Formula; Case; Method; Remark; Result
Br_S in free-standing monolayer 1T-HfS2; -; rev-vdW-DF2; "depends on the cell's size; not checked against measurements"; formation energy of the neutral defect relative to solid Br and α-S 0.35 eV
an isolated pair of neutral C and Hg atoms; lowest electronic state found, relative to the separate atoms; scalar-relativistic Hartree-Fock; not checked against measurements; "interaction potential at an internuclear distance of 0.5 Å 773.7 eV; interaction potential at an internuclear distance of 0.6 Å 436.3 eV; interaction potential at an internuclear distance of 0.7 Å 250.4 eV; interaction potential at an internuclear distance of 0.8 Å 147.8 eV; interaction potential at an internuclear distance of 0.9 Å 90.06 eV; interaction potential at an internuclear distance of 1 Å 56.50 eV"